Simulation summary

Sr2SiS4 [P21/m] by r2SCAN => ΔHf -1.84 eV per atom
La6MoO12 [R-3] by r2SCAN => ΔHf -3.44 eV per atom
HfNb2N [P4/nmm] by MACE-MPA-0 (machine-learned potential) => ΔHf -0.85 eV per atom
kesterite copper cadmium germanium sulfide by r2SCAN => ΔHf -0.53 eV per atom